With SevenNet-0 (machine-learned potential), we obtain for ScAgCdAl (F-43m) a mean atomic volume of 19.3 Å3/atom.
Calculations on substitutional Pt on the Cu site (next to 4 Al and 4 Cu) in D03 Cu3Al (Fm-3m) (1 in 24) with DFT (LDA) (remark: doubtful: the k-mesh, or the interpolation on it, may be too coarse) yield an electronic density of states near the Fermi level (within about 0.4 eV) of 0.263 states/eV per atom.
With PET-OMat-S (machine-learned potential), we obtain for a neutral Rh-on-Pt antisite in RhPtAl2 (P4/mmm) (under -2.25% of biaxial strain in the (001) plane, 32-atom cell, from the pure elements) a formation energy of -0.23 eV.
Calculations on a 2D sheet of boron phosphide (P-6m2) (3 layers) with HSE06@PBE yield an E_vac − E_CBM of 4.11 eV.
Calculations on P substituting for Se (site 6 of 7) in Sn5S3Se7 (P3m1) (4.76% P) with rev-vdW-DF2 yield a cell parameter a of 3.827 angstrom, a c of 29.35 angstrom, an average nearest-neighbor distance at the 3-coordinate dopant site of 2.617 angstrom and a relative change in volume per atom of -1.835 %.
Calculations on the (010) face of Ta2GeTe (Imm2) (3.6 Å film) with DFT (PBEsol) yield an electronic density of states near the Fermi level (within about 0.2 eV) of 1.044 states/eV per atom.
Calculations on Sb substituting for Se in Mg2Cd2S3Se (Cmmm) (under -1% of biaxial strain in the (010) plane ({001} on the underlying tetragonal axes), 1 in 4) with hybrid DFT (HSE06) yield a calculated energy gap between occupied and unoccupied states of 0.000 eV, a net μ_spin per cell of 1.006 Bohr magnetons and a maximum spin magnetic moment on a single atom of 0.280 Bohr magnetons.
With hybrid DFT (HSE06), we obtain for GeSi5N8 (I-4) a calculated maximum gap around the Fermi energy of 5.032 eV and a calculated energy gap between occupied and unoccupied states of 5.032 eV.